Calculated properties

RPBE//rev-vdW-DF2 gives the reaction SiH4* + Cl* → SiH3* + HCl* on Ru/Si-terminated CsCl-type RuSi(110) precovered with 7.2 Cl per nm² (lateral cell area: 0.97 nm²) (remark: the surface itself rearranges; the layer rearranges into a higher form than its reference, and a lower one may exist) an activation energy relative to the separately adsorbed reactants of 0.80 eV.
PBEsol ΔSCF on r²SCAN+rVV10 geometries gives an F atom (in F5W; bonded to W; one of 2 alike) of the adsorbed product of the step WF6 → WF5* + F* on clean MgO(100) (surface concentration Γ = 0.71 nm⁻²) (remark: not checked against measurements; the product may have lower forms) an E_B(F 1s) − E_B(F 1s, F bonded to W in WF6 gas) of -4.37 eV.
ωB97X-D3(BJ) gives the prereactive complex in the gas-phase abstraction reaction of Nb(CH3)3Cl2 with OH forming Nb(CH2)(CH3)2Cl2 and H2O (spin multiplicity 2) a C–H distance (bond broken in the reaction) of 1.10 Å, a C–H Mayer BO (bond cleaved in the reaction) of 0.92, a d(O–H) for the bond formed by the reaction of 2.51 Å and an O-H Mayer bond order (bond formed by the reaction) of 0.00.
rev-vdW-DF2 gives the reaction Ru(PhEt)(chd)* → Ru(chd)* + PhEt* on Ru(10-15) precovered with 5.9 O per nm² (1.69 nm² cell, PhEt: ethylbenzene, chd: 1,3-cyclohexadiene) (remark: the layer rearranges into a higher form than its reference, and a lower one may exist; the search may have missed a lower arrangement of the layer) a length of the breaking Ru-C bond in the transition state of 3.04 Å, an imaginary frequency of the transition state (magnitude, rigid slab) of 63 cm-1, a transition-state net Bader charge of the adsorbate of -0.13 e and a ΔZPE‡ (forward) of -0.02 eV.